DFT results

r²SCAN run on ScRh2Ga9 (I4/m) finished: shear modulus = 33 GPa, elastic modulus (E) = 89 GPa
r²SCAN run on CuLi2Sn (F-43m, #216) finished: shear modulus = 38 GPa, elastic modulus (E) = 93 GPa
r²SCAN run on As4Gd2SrTh (P2/c, #13) finished: shear modulus = 48 GPa, elastic modulus (E) = 118 GPa
r²SCAN run on Be4Mn (R-3m, #166) finished: shear modulus = 87 GPa, elastic modulus (E) = 208 GPa
r²SCAN run on Li2Cu5S5 (R-3m) finished: shear modulus = 20 GPa, elastic modulus (E) = 55 GPa
r²SCAN run on AsCaF2Sc (P3m1, #156) finished: shear modulus = 38 GPa, elastic modulus (E) = 98 GPa
r²SCAN run on A15 AlNb3 (Pm-3n, #223) finished: shear modulus = 32 GPa, elastic modulus (E) = 90 GPa
r²SCAN run on AgAlCdSe2Te (C222_1, #20) finished: shear modulus = 16 GPa, elastic modulus (E) = 45 GPa
r2SCAN+rVV10 run on Ba3Bi4 (P2_13, #198) finished: shear modulus = 12 GPa, elastic modulus (E) = 32 GPa
r²SCAN run on Al4Fe17Ga4V7 (I4mm, #107) finished: shear modulus = 74 GPa, elastic modulus (E) = 187 GPa
r2SCAN+rVV10 run on Al4GeSSe3 (P1, #1) finished: shear modulus = 29 GPa, elastic modulus (E) = 73 GPa
r²SCAN run on Al3CuRu (P3m1, #156) finished: shear modulus = 75 GPa, elastic modulus (E) = 190 GPa
r2SCAN+rVV10 run on OS3Si2 (R-3, #148) finished: shear modulus = 14 GPa, elastic modulus (E) = 36 GPa
r²SCAN run on CuN2P (R-3m, #166) finished: shear modulus = 148 GPa, elastic modulus (E) = 370 GPa
r²SCAN run on HNi2 (Pnnm, #58) finished: shear modulus = 71 GPa, elastic modulus (E) = 192 GPa
PBEsol run on Ac2MgIn (Fm-3m) finished: shear modulus = 20 GPa, elastic modulus (E) = 51 GPa
r²SCAN run on B2Mn5Si (I4/mcm, #140) finished: shear modulus = 135 GPa, elastic modulus (E) = 318 GPa
r²SCAN run on IrSi2 (Fm-3m, #225) finished: shear modulus = 28 GPa, elastic modulus (E) = 81 GPa
r²SCAN run on Al3Re5 (P4/nmm, #129) finished: shear modulus = 153 GPa, elastic modulus (E) = 385 GPa
r2SCAN+U run on FeO16Pd15 (Fmmm, #69) finished: shear modulus = 35 GPa, elastic modulus (E) = 99 GPa
r²SCAN run on BaF6IrLi (P2_1/c, #14) finished: shear modulus = 14 GPa, elastic modulus (E) = 37 GPa
r2SCAN+rVV10 run on NbPo3 (Cmcm) finished: shear modulus = 22 GPa, elastic modulus (E) = 56 GPa
r²SCAN run on Li2Te (P4/nmm, #129) finished: shear modulus = 15 GPa, elastic modulus (E) = 38 GPa
r2SCAN+rVV10 run on Ga2MgS2Se2 (R-3m, #166) finished: shear modulus = 22 GPa, elastic modulus (E) = 56 GPa
r²SCAN run on CoCuAl3 (P3m1) finished: shear modulus = 94 GPa, elastic modulus (E) = 230 GPa
r2SCAN+rVV10 run on Cd3S2Se (I4/mmm, #139) finished: shear modulus = 39 GPa, elastic modulus (E) = 100 GPa
r2SCAN+rVV10 run on Te8S (C2) finished: shear modulus = 15 GPa, elastic modulus (E) = 36 GPa
r²SCAN run on Ag2GaInSe2Te2 (P1, #1) finished: shear modulus = 16 GPa, elastic modulus (E) = 43 GPa
r2SCAN+U run on BaF6Ni2 (Pnma, #62) finished: shear modulus = 30 GPa, elastic modulus (E) = 80 GPa
r2SCAN+rVV10 run on Ge2Te3 (P1) finished: shear modulus = 8 GPa, elastic modulus (E) = 19 GPa
r²SCAN run on Be4HgI10 (P1, #1) finished: shear modulus = 3 GPa, elastic modulus (E) = 7 GPa
r²SCAN run on MgCd2S3 (Cmc21) finished: shear modulus = 18 GPa, elastic modulus (E) = 49 GPa